## BeTl2SiTe4 (I-42m), (100) surface, 8.3 Å film
HISS+SOC results
ionization potential (IP): 6.0 eV

## BaSr7Pb2Te10 (Amm2, orthorhombic)
r²SCAN results
electron effective mass m*: 0.20 mₑ

## CaAs2 (Pnma), (010) surface, 3.8 Å film
HSE results
electron affinity χ: 3.9 eV

## MoPd7(100) surface (I4/mmm, tetragonal), 7.8-Å-thick slab
SevenNet-l3i5 (machine-learned potential) results
specific surface energy: 1.3 J/m^2